Calculated properties

At the r2SCAN level, tetragonal PdVAsO (No. 129) shows a net magnetic moment μ of 0.00 Bohr magnetons per atom.
According to r2SCAN, tetragonal Np₂GdO₂Se₃ (No. 139) has a net magnetic moment μ of 0.00 Bohr magnetons per atom.
At the r2SCAN level, BaMgRhAl2 (P4/mmm) shows a net magnetic moment μ of 0.14 Bohr magnetons per atom.
According to r2SCAN, tetragonal V₂TaHfGe₂ (No. 99) has a net magnetic moment μ of 0.00 Bohr magnetons per atom.
At the r2SCAN level, Cr5Rh6Pt (Immm) shows a net magnetic moment μ of 0.00 Bohr magnetons per atom.
According to r2SCAN, cubic Cr₂AgSe₄ (No. 227) has a net magnetic moment μ of 0.77 Bohr magnetons per atom.
At the r2SCAN level, Co5B2P (I4/mcm) shows a net magnetic moment μ of 0.72 Bohr magnetons per atom.
According to r2SCAN, orthorhombic CuNi₅Co₂ (No. 71) has a net magnetic moment μ of 0.89 Bohr magnetons per atom.
According to r2SCAN, tetragonal NbZrO₄ (No. 109) has a net magnetic moment μ of 0.17 Bohr magnetons per atom.
According to r2SCAN+U, monoclinic CoTiS₃O₁₂ (No. 9) has a net magnetic moment μ of 0.00 Bohr magnetons per atom.
According to r2SCAN, NpAmO5 (C2/c) has a net magnetic moment μ of 0.57 Bohr magnetons per atom.
At the r2SCAN level, orthorhombic Au₂Pd₃V (No. 65) shows a net magnetic moment μ of 0.00 Bohr magnetons per atom.
At the r2SCAN+U level, Rb2Cu3F8 (C2/m) shows a net magnetic moment μ of 0.23 Bohr magnetons per atom.
According to r2SCAN, hexagonal CoSr₃N₃ (No. 176) has a net magnetic moment μ of 0.00 Bohr magnetons per atom.
At the r2SCAN+U level, monoclinic YMn₂AlO₈B₂ (No. 7) shows a net magnetic moment μ of 0.00 Bohr magnetons per atom.
At the r2SCAN level, orthorhombic Ti₅H₆ (No. 71) shows a net magnetic moment μ of 0.01 Bohr magnetons per atom.
According to r2SCAN, tetragonal Bi₂RhTi₄ (No. 140) has a net magnetic moment μ of 0.00 Bohr magnetons per atom.
According to r2SCAN+rVV10, triclinic C₁₂H₂₄MnN₁₀O₈ (No. 2) has a net magnetic moment μ of 0.09 Bohr magnetons per atom.
According to r2SCAN, rhombohedral V₉Ti₄ (No. 166) has a net magnetic moment μ of 0.00 Bohr magnetons per atom.
At the r2SCAN+rVV10 level, tetragonal NbCs₂Cl₅F (No. 107) shows a net magnetic moment μ of 0.00 Bohr magnetons per atom.
At the r2SCAN level, hexagonal Ga₃RuZr₂ (No. 194) shows a net magnetic moment μ of 0.12 Bohr magnetons per atom.
At the r2SCAN+U+rVV10 level, triclinic MoHC₂O₃Cl₆ (No. 2) shows a net magnetic moment μ of 0.08 Bohr magnetons per atom.
According to r2SCAN+U+rVV10, Rb2MnHCl6 (I4/mmm) has a net magnetic moment μ of 0.00 Bohr magnetons per atom.
At the r2SCAN+U level, EuCoP2O7 (P-1) shows a net magnetic moment μ of 0.36 Bohr magnetons per atom.
At the r2SCAN level, tetragonal Ga₃MnSr (No. 119) shows a net magnetic moment μ of 0.00 Bohr magnetons per atom.
At the r2SCAN+U level, rhombohedral PuPb₃O₆ (No. 148) shows a net magnetic moment μ of 0.20 Bohr magnetons per atom.
According to r2SCAN+U, orthorhombic VRb₂F₆ (No. 71) has a net magnetic moment μ of 0.11 Bohr magnetons per atom.
At the r2SCAN level, monoclinic Pt₃Pd₂Co₂ (No. 12) shows a net magnetic moment μ of 0.83 Bohr magnetons per atom.
According to r2SCAN, orthorhombic CrGeAsO (No. 26) has a net magnetic moment μ of 0.00 Bohr magnetons per atom.
At the r2SCAN+U level, SrMo2O2(P2O7)2 (P21/c) shows a net magnetic moment μ of 0.00 Bohr magnetons per atom.
According to r2SCAN, tetragonal AuCo₂Ta (No. 123) has a net magnetic moment μ of 0.00 Bohr magnetons per atom.
At the r2SCAN level, orthorhombic Fe₂Y₅S₂ (No. 63) shows a net magnetic moment μ of 0.00 Bohr magnetons per atom.